α-quartz SiO2(0001) surface bearing 9.7 geminal silanols per nm², with 6.3 OH per nm² then replaced by F, surface unit cell of 1.44 nm² / r2SCAN+rVV10 / highest occupied level of the slab (relative to vacuum): -8.85 eV / lowest unoccupied level of the slab (relative to vacuum): -2.33 eV
initially clean Si(100)-p(2×2) with buckled dimers after adsorption of 0.8 HCl molecules per nm², surface unit cell of 1.18 nm² / r2SCAN+rVV10 (remark: this method missed its lab check on level shifts) / highest occupied level of the slab (relative to vacuum): -5.44 eV / lowest unoccupied level of the slab (relative to vacuum): -4.89 eV
(110)-oriented germanium in which every top surface atom carries one H atom, etch step (*Ge)(*GeH)2GeCl + HCl(g) → (*Ge)(*GeH)GeCl2 + *GeH2 (HCl breaking the Ge-Ge chain bond), 1.36 nm² supercell / r2SCAN+rVV10 (remark: its k-points omit Γ, so the gap may be too wide) / highest occupied level of the slab (before the step, relative to vacuum): -5.20 eV / lowest unoccupied level of the slab (before the step, relative to vacuum): -3.08 eV / highest occupied level of the slab (after the step, with any gaseous product gone, relative to vacuum): -5.36 eV / lowest unoccupied level of the slab (after the step, with any gaseous product gone, relative to vacuum): -3.63 eV
amorphous Si3N4 slab bearing 4.3 NH2 and 4.3 NH per square nanometer of surface, etch step (*N)SiF3 + HF(g) + NH3(g) → *NH + NH3(g) + SiF4(g) (HF breaking the last Si-N back bond, with NH3 as the proton's relay; once the site has reacted with 2 HF; the site also has a dative bond to *NH2), Si site with initial bond lengths Si–F 1.61, 1.61 and 1.63 Å, Si–N 1.73 and 2.15 Å, cleavage of the 1.73 Å bond, 1.16 nm² surface cell / r2SCAN+rVV10 (remark: one patch of a glass that a learned potential made; one site of one small amorphous model; the surface is metastable, as it has a lower form) / highest occupied level of the slab (before the step, relative to vacuum): -4.94 eV / lowest unoccupied level of the slab (before the step, relative to vacuum): -0.98 eV